Cs2K2CdP2 in R-3m
functional: DFT (r2SCAN)
electron band mass: 0.32 m0

Cd6MgZnS6Se2 in Fmm2
functional: DFT (LDA)
formation energy referenced to the Pmm2 phases of Cd3ZnS3Se and Cd3MgS3Se: -1.614 meV atom⁻¹

Na2CdBr4 in Cmmm, neutral interstitial Cd (Cd_{i}), 28-atom simulation cell, with respect to the elemental phases
functional: DFT (r2SCAN)
ΔEf: 1.49 eV

ilmenite-type MgTiO3, Pb substituting for Ti (PbTi), 1 of 8 replaced
functional: TASK
calculated maximum gap around the Fermi energy: 3.888 eV
calculated energy gap between occupied and unoccupied states: 3.888 eV
observed: undoped MgTiO3 (R-3): band gap 3.7 eV (298 K)

ScSbTe3 in Pnma, (010) surface, 8.4 Å film
functional: hybrid DFT (HSE06)
calculated E_gap: 1.38 eV

HfIr2In in I4/mmm, (100) surface, 8.6 Å film
functional: optB88-vdW
calculated E_gap: 0.00 eV

Pd3Au12In in P4/mmm
functional: MS1
D(E) averaged from about 0.4 eV below to about 0.4 eV above EF: 0.330 states/eV per atom

KNdS2 in R-3m
functional: DFT-PBEsol
maximum local spin moment: 2.908 μB

FeOs2RuAl8 in Pm
functional: r2SCAN+rVV10
magnetic moment per atom: 0.11 μB/atom

Sr2Pd3AuSnGe3 in Cm
functional: DFT (r2SCAN)
D(E) averaged from about 0.4 eV below to about 0.4 eV above EF: 0.448 states/eV per atom
formation energy referenced to the P-4m2 phases of Sr2Pd4SnGe3 and Sr2Au4SnGe3: -0.780 meV atom⁻¹

NbMo2CrN4 in P3m1, Ta substituting for Nb, 1 in 4
functional: DFT (LDA)
D(E) averaged from about 0.4 eV below to about 0.4 eV above EF: 0.524 states/eV per atom

MgCu2-type ScNi2, Ti substituting for Sc (TiSc), 1 of 8 replaced
functional: MACE-MPA-0 (machine-learned potential)
substitutional energy: 0.52 eV

InAl4PSb4(100) surface in I-4, film thickness 9.6 Å
functional: hybrid DFT (HSE06)
electron affinity: 4.31 eV

U2N2Te in P-3m1, neutral N monovacancy (VN), 30 atoms/cell
functional: rVV10
D(E) averaged from about 0.4 eV below to about 0.4 eV above EF: 1.683 states/eV per atom
spin polarization near EF: 81.82 %
total magnetic moment per cell: 25.32 μB
maximum local spin moment: 1.749 μB

IrCu in P4/nmm
functional: DFT (r2SCAN)
D(E) averaged from about 0.2 eV below to about 0.2 eV above EF: 0.642 states/eV per atom
mean Fermi speed: 3.671 10⁵ m/s

CaNi4O8 in R-3m, Au substituting for Ni (site 1 of 2), 1 in 8
functional: optB86b-vdW
D(E) averaged from about 0.4 eV below to about 0.4 eV above EF: 0.437 states/eV per atom
spin polarization near EF: 40.69 %
total magnetic moment per cell: 4.831 μB
maximum local spin moment: 1.355 μB

Zr2SSe3, As substituting for Se (site 3 of 3) in a sheet, 1 in 18
functional: hybrid DFT (HSE06)
calculated energy gap between occupied and unoccupied states: 0.000 eV

Ca6InO8 in Fm-3m, neutral Kr interstitial (Kr_{i}), 30-atom simulation cell, with respect to the elemental phases
functional: DFT (r2SCAN)
ΔEf: 1.79 eV

CoAsTe(001) surface in P213, film thickness 8.9 Å
functional: HISS
calculated E_gap: 1.22 eV

AgBiOSe in P4/nmm
functional: hybrid DFT (HSE06)
formation energy per atom: -0.63 eV/atom

ScFeIrRh(110) surface in F-43m, film thickness 6.5 Å
functional: DFT-PBEsol
D(E) averaged from about 0.2 eV below to about 0.2 eV above EF: 0.904 states/eV per atom
spin polarization near EF: -11.02 %
maximum local spin moment: 3.080 μB

Ta4NbFe in C2/m
functional: PET-OMat-S (machine-learned potential)
transverse elastic wave velocity in the polycrystal: 1.891 km s⁻¹
θD from the mean sound velocity: 247.2 K

ordered Hg0.75Zn0.25Te(100) surface in I-42m, film thickness 16.0 Å
functional: GAM
electron affinity: 4.24 eV

K3InBr4(100) surface in I4/mmm, film thickness 16.3 Å
functional: r2SCAN+D3(BJ)-ATM
electron affinity: 1.82 eV